{"formula": "amorphous Si2N2O with 1.7 NH2, 3.4 OH and 3.4 NH per nm²", "case": "F atom (in C5HF6O2, which has no bond to the surface; bonded to C; one of 6 alike) of reacted hexafluoroacetylacetone (enol) (split into C5HF6O2 (with no bond to the surface) and H (on N)), coverage 0.85 per nm²", "xc": "HSE06 ΔSCF on r2SCAN+rVV10 geometries", "remark": "not checked against measurements; one small patch, and a learned potential made the glass; the surface is metastable, as it has a lower form; other products may be lower", "F 1s binding energy shift with respect to F bonded to C in Hhfac vapor, average of 6 like atoms [eV]": -1.98}
{"formula": "tetragonal germanium dioxide", "case": "aluminum–fluorine defect pair (Al_Ge–F_O), charge 0, atom: F with 1 Al at 1.94 Å, 2 Ge at 2.01 to 2.08 Å and 1 O at 2.40 Å, part of the defect", "xc": "PBEsol ΔSCF on r2SCAN geometries", "remark": "such values missed their lab check, which had only other elements", "F 1s core-level binding energy shift relative to substitutional F on the O site in charge state +1 [eV]": -0.34}
{"formula": "bare Cu(100)", "case": "F atom (bonded to C; one of 6 alike) of intact adsorbed hexafluoroacetylacetone (enol), coverage 0.99 per nm²", "xc": "RPBE ΔSCF on r2SCAN+rVV10 geometries", "remark": "not checked against measurements", "core-level F 1s binding-energy shift (relative to F bonded to C in gaseous Hhfac, a mean over 6 such atoms, after adding the adsorbate-free surface's work function) [eV]": -2.70}
{"formula": "(0001)-oriented hexagonal La2O3 with a hydroxylated surface carrying 10.0 OH sites per nm²", "case": "F atom (in F5W; bonded to W, and to 2 La of the surface) of the adsorbed product of the step O-H* + WF6 → O-WF5* + HF, coverage 0.83 per nm²", "xc": "r2SCAN ΔSCF on r2SCAN+rVV10 geometries", "remark": "not checked against measurements; one of several forms of this termination; the surface is metastable, as it has a lower form; the product may have lower forms; a little less sure, as it converged slowly", "F 1s binding energy shift relative to F bonded to W in gas-phase WF6 [eV]": -5.43, "F 1s core-level shift minus its initial-state part, relative to F bonded to W in gas-phase WF6 [eV]": -1.33}
{"formula": "hydroxylated β-Ga2O3(010) at a terminal OH coverage of 5.8 nm⁻² and a bridging OH coverage of 5.8 nm⁻²", "case": "F atom (bonded to Mo; F-Mo 1.83 Å; one of 2 alike) of intact adsorbed MoF6, coverage 0.73 per nm²", "xc": "r2SCAN ΔSCF on r2SCAN+rVV10 geometries", "remark": "not checked against measurements; at best metastable, as a reacted form is lower; a bond of the surface opens; less sure, as electrons probably drifted into a level that the hole pulls down", "F 1s binding energy shift relative to F bonded to Mo in gas-phase MoF6 [eV]": -2.49, "F 1s core-level shift minus its initial-state part, relative to F bonded to Mo in gas-phase MoF6 [eV]": -1.77}
{"formula": "Mo(110) slab with a p(2×1) array of O adatoms in threefold-coordinated hollows (½ monolayer)", "case": "F atom (bonded to C) of intact adsorbed CF2, coverage 0.89 per nm²", "xc": "PBEsol ΔSCF on r2SCAN+rVV10 geometries", "remark": "not checked against measurements", "BE(F 1s) + Φ(adsorbate-free surface) − BE(F 1s, F bonded to C in CF2 gas) [eV]": -4.66}
{"formula": "pristine (001) facet of C54-type TiSi2", "case": "F atom (in C4F3; bonded to C; one of 3 alike) of reacted hexafluorobutadiene (split into C4F3 (on Si and Ti) and 3 × F (on Ti)), coverage 0.64 per nm²", "xc": "PBEsol ΔSCF on r2SCAN+rVV10 geometries", "remark": "not checked against measurements; the thin slab distorts; the surface is metastable, as it has a lower form; other products may be lower", "ΔE_B(F 1s) + Φ(adsorbate-free surface), relative to the average over 6 F bonded to C in gaseous C4F6 [eV]": -4.35}
{"formula": "bare α-Al2O3(0001)", "case": "F atom (bonded to Ti) of intact adsorbed TiF4, coverage 0.73 per nm²", "xc": "HSE06 ΔSCF on r2SCAN+rVV10 geometries", "remark": "not checked against measurements; partly dissociated, with a bond stretched by over 18%; less sure, as electrons probably drifted into a level that the hole pulls down", "F 1s binding energy shift relative to F bonded to Ti in gas-phase TiF4 [eV]": -3.35}
{"formula": "clean Al(111) surface", "case": "F atom (bonded to W; F-W 1.84 Å; one of 2 alike) of intact adsorbed WF6, coverage 0.91 per nm²", "xc": "r2SCAN ΔSCF on r2SCAN+rVV10 geometries", "remark": "not checked against measurements; partly dissociated, with a bond stretched by over 18%; at best metastable, as a reacted form is lower", "BE(F 1s) + Φ(adsorbate-free surface) − BE(F 1s, F bonded to W in WF6 gas) [eV]": -4.97, "F 1s BE shift, initial-state part (adsorbate-free surface WF added, reference: F bonded to W in gas-phase WF6) [eV]": -1.72, "F 1s BE shift due to final-state effects, referenced to F bound to W in WF6 vapor (WF of the adsorbate-free surface added to the BE) [eV]": -3.25}
{"formula": "TiN(111), with a full layer of NH in the places of the next N", "case": "F atom (in F5W; bonded to W) of the adsorbed product of the step N-H* + WF6 → N-WF5* + HF, coverage 1.08 per nm²", "xc": "PBEsol ΔSCF on r2SCAN+rVV10 geometries", "remark": "not checked against measurements; an idealized termination; the product may have lower forms; a charge-transfer final state, so the main line may lie higher", "BE(F 1s) + Φ(adsorbate-free surface) − BE(F 1s, F bonded to W in WF6 gas) [eV]": -7.08}
{"formula": "bare, unpassivated (100) MgO", "case": "F atom (bonded to C; F-C 1.37 Å; one of 3 alike) of intact adsorbed hexafluoroacetylacetone (enol), coverage 0.71 per nm²", "xc": "PBEsol ΔSCF on r2SCAN+rVV10 geometries", "remark": "not checked against measurements; at best metastable, as a reacted form is lower; a bond of the surface opens", "F 1s binding energy shift with respect to F bonded to C in Hhfac vapor, average of 3 like atoms [eV]": -2.36}
{"formula": "hydroxylated monoclinic ZrO2(-111) surface (4.5 bridging OH/nm²)", "case": "F atom (bonded to W; one of 3 alike) of intact adsorbed WF6, coverage 0.75 per nm²", "xc": "HSE06 ΔSCF on r2SCAN+rVV10 geometries", "remark": "not checked against measurements; a bond of the surface opens; less sure, as electrons probably drifted into a level that the hole pulls down", "F 1s binding energy shift relative to F bonded to W in gas-phase WF6 [eV]": -3.51}
{"formula": "aminated monoclinic HfO2(001), with 3.8 bridging NH2 and 3.8 bridging OH per nm²", "case": "F atom (in F5W; bonded to W; accepting an H bond from N, accepting an H bond from O; one of 4 alike) of reacted WF6 (split into F5H2NW (with NH2 from the slab, on Hf and O) and F (on Hf)), coverage 0.95 per nm²", "xc": "HSE06 ΔSCF on r2SCAN+rVV10 geometries", "remark": "not checked against measurements; the surface is metastable, as it has a lower form; other products may be lower", "F 1s binding energy shift relative to F bonded to W in gas-phase WF6 [eV]": -3.69}
{"formula": "ordered Hf0.5Zr0.5O2", "sg": "Pc", "case": "fluorine–yttrium defect pair (F_O–Y_Zr), polar orthorhombic phase, Hf and Zr in alternate (001) planes, charge -2, on the O site with 2 Zr at 2.04 to 2.16 Å and 1 Hf at 2.13 Å, atom: F with 1 Hf at 2.10 Å, 1 Y at 2.19 Å, 1 Zr at 2.32 Å and 5 O at 2.46 to 2.69 Å, part of the defect", "xc": "HSE06 ΔSCF on r2SCAN geometries", "remark": "such values missed their lab check, which had only other elements", "F 1s core-level binding energy shift relative to substitutional F on the O site in charge state +1 [eV]": -0.89}
{"formula": "4H-silicon carbide", "case": "fluorine–gallium defect pair (F_C–Ga_Si), 4H polytype, charge +2, on the Si site with 4 C at 1.89 to 1.90 Å and the C site with 4 Si at 1.89 Å, atom: F with 2 Si at 1.88 to 2.06 Å and 1 Ga at 2.36 Å, part of the defect", "xc": "r2SCAN ΔSCF", "remark": "such values missed their lab check, which had only other elements", "F 1s core-level binding energy shift relative to substitutional F on the C site in charge state +1 [eV]": 0.57, "F 1s initial-state CLS vs. F_C (q = +1) [eV]": 0.93, "F 1s XPS shift due to final-state effects (referenced to fluorine substituting for carbon in the +1 charge state) [eV]": -0.36}
{"formula": "clean (100) surface of germanium with p(2×2) ordering of buckled dimers", "case": "F atom (in F4W; bonded to W; F-W 1.84 Å; one of 2 alike) of the adsorbed product of the step WF5* → WF4* + F* (earlier: WF6 dissociates at its bond to F), coverage 0.78 per nm²", "xc": "HSE06 ΔSCF on r2SCAN+rVV10 geometries", "remark": "not checked against measurements; the product may have lower forms; less sure, as electrons probably drifted into a level that the hole pulls down", "F 1s binding energy shift relative to F bonded to W in gas-phase WF6 [eV]": -4.07}
{"formula": "bare, unpassivated (110) InP", "case": "F atom (bonded to 2 In of the surface; one of 2 alike) of reacted ClF3 (split into Cl (on In and P), 2 × F (on In) and F (on P)), coverage 0.68 per nm²", "xc": "HSE06 ΔSCF on r2SCAN+rVV10 geometries", "remark": "not checked against measurements; other products may be lower", "core-level F 1s binding-energy shift relative to F bonded to Cl in gaseous ClF3, a mean over 3 such atoms [eV]": -4.25}
{"formula": "α-tin monoxide", "case": "fluorine–vacancy defect pair (F_O–Va_Sn), charge -1, atom: F with 3 Sn at 2.27 to 2.34 Å and 4 O at 2.62 to 2.86 Å, part of the defect", "xc": "r2SCAN ΔSCF", "remark": "such values missed their lab check, which had only other elements", "F 1s core-level binding energy shift relative to substitutional F on the O site in charge state +1 [eV]": -0.81, "F 1s initial-state CLS vs. F_O (q = +1) [eV]": -0.90, "F 1s XPS shift due to final-state effects (referenced to fluorine substituting for oxygen in the +1 charge state) [eV]": 0.09}
{"formula": "cubic yttrium oxide", "case": "aluminum–fluorine defect pair (Al_Y–F_O), charge +1, on the Y site with 6 O at 2.25 to 2.33 Å, atom: F with 3 Y at 2.25 to 2.31 Å, 3 O at 2.77 to 2.86 Å and 1 Al at 2.91 Å, part of the defect", "xc": "r2SCAN ΔSCF", "remark": "such values missed their lab check, which had only other elements", "F 1s core-level binding energy shift relative to substitutional F on the O site in charge state +1 [eV]": -0.49, "F 1s initial-state CLS vs. F_O (q = +1) [eV]": -0.50, "F 1s XPS shift due to final-state effects (referenced to fluorine substituting for oxygen in the +1 charge state) [eV]": 0.01}
{"formula": "clean Si-Co-Si trilayer-terminated CoSi2(111)", "case": "F atom (bonded to Si of the surface; one of 3 alike) of reacted SF4 (split into FS (on Co and Si) and 3 × F (on Si)), coverage 0.91 per nm²", "xc": "PBEsol ΔSCF on r2SCAN+rVV10 geometries", "remark": "not checked against measurements; other products may be lower", "ΔE_B(F 1s) + Φ(adsorbate-free surface), relative to the average over 4 F bonded to S in gaseous SF4 [eV]": -3.82}
{"formula": "calcium fluoride", "sg": "Fm-3m", "case": "sodium–vacancy defect pair (Na_Ca–Va_F), charge 0, atom: F with 1 Na at 2.28 Å and 3 Ca at 2.30 Å, 2.3 Å from the defect", "xc": "HSE06 ΔSCF on r2SCAN geometries", "remark": "such values missed their lab check, which had only other elements", "F 1s core-level binding energy shift from the defect-free crystal [eV]": -0.42}
{"formula": "clean Co(0001) surface", "case": "F atom (bonded to 3 Co of the surface; one of 3 alike) of reacted ClF3 (split into Cl (on Co) and 3 × F (on Co)), coverage 1.19 per nm²", "xc": "PBEsol ΔSCF on r2SCAN+rVV10 geometries", "remark": "not checked against measurements; other products may be lower", "ΔE_B(F 1s) + Φ(adsorbate-free surface), relative to the average over 3 F bonded to Cl in gaseous ClF3 [eV]": -4.23}
{"formula": "a-SiO2 (4.1 OH/nm²)", "case": "F atom (in a molecule with no bond to the surface; bonded to C; one of 6 alike) of intact adsorbed hexafluoroacetylacetone (enol), coverage 0.69 per nm²", "xc": "HSE06 ΔSCF on r2SCAN+rVV10 geometries", "remark": "not checked against measurements; one small patch, and a learned potential made the glass; the surface is metastable, as it has a lower form", "F 1s binding energy shift with respect to F bonded to C in Hhfac vapor, average of 6 like atoms [eV]": -0.56}
{"formula": "clean anatase TiO2(101)", "case": "F atom (bonded to Ti of the surface; F-surface Ti 1.81 Å) of reacted NF3 (split into NO (with O from the slab, with no bond to the surface) and 3 × F (on Ti)), coverage 0.86 per nm²", "xc": "PBEsol ΔSCF on r2SCAN+rVV10 geometries", "remark": "not checked against measurements; other products may be lower", "F 1s binding energy shift relative to F bonded to N in gas-phase NF3 [eV]": -5.30}
{"formula": "β-Si3N4(0001) termination carrying 6.0 NH2 + 6.0 NH per nm²", "case": "F atom (bonded to Ta; accepting an H bond from N; one of 5 alike) of intact adsorbed TaF5, coverage 0.67 per nm²", "xc": "r2SCAN ΔSCF on r2SCAN+rVV10 geometries", "remark": "not checked against measurements", "core-level F 1s binding-energy shift relative to F bonded to Ta in gaseous TaF5, a mean over 5 such atoms [eV]": -3.47, "initial-state F 1s core-level shift vs. F bonded to Ta in gas-phase TaF5, averaged over 5 such atoms [eV]": -2.19, "final-state part of the F 1s XPS binding-energy shift relative to F bonded to Ta in isolated TaF5, mean over 5 such atoms [eV]": -1.28}
{"formula": "Si(100)-(2×1) with one NH2 and one H coadsorbed on each dimer in a non-alternating arrangement along the row", "case": "F atom (in C4F6; bonded to C; one of 6 alike) of reacted hexafluorobutadiene (turned into C4H4F6N2 (with H4N2 from the slab, on Si)), coverage 0.85 per nm²", "xc": "PBEsol ΔSCF on r2SCAN+rVV10 geometries", "remark": "not checked against measurements; other products may be lower", "core-level F 1s binding-energy shift relative to F bonded to C in gaseous C4F6, a mean over 6 such atoms [eV]": -3.44}
{"formula": "bare, unpassivated (10-10) AlN", "case": "F atom (bonded to C; F-C 1.33 Å) of intact adsorbed octafluorocyclobutane, coverage 1.08 per nm²", "xc": "r2SCAN ΔSCF on r2SCAN+rVV10 geometries", "remark": "not checked against measurements; less sure, as electrons probably drifted into a level that the hole pulls down", "F 1s binding energy shift relative to F bonded to C in gas-phase C4F8 [eV]": -0.45, "F 1s core-level shift minus its initial-state part, relative to F bonded to C in gas-phase C4F8 [eV]": -1.48}
{"formula": "clean Pd(111) surface", "case": "F atom (bonded to 3 Pd of the surface; one of 2 alike) of reacted XeF2 (split into Xe (on Pd) and 2 × F (on Pd)), coverage 0.95 per nm²", "xc": "r2SCAN ΔSCF on r2SCAN+rVV10 geometries", "remark": "not checked against measurements; other products may be lower", "BE(F 1s) + Φ(adsorbate-free surface) − BE(F 1s, F bonded to Xe in XeF2 gas) [eV]": -4.03, "F 1s BE shift, initial-state part (adsorbate-free surface WF added, reference: F bonded to Xe in gas-phase XeF2) [eV]": -0.48, "F 1s BE shift due to final-state effects, referenced to F bound to Xe in XeF2 vapor (WF of the adsorbate-free surface added to the BE) [eV]": -3.55}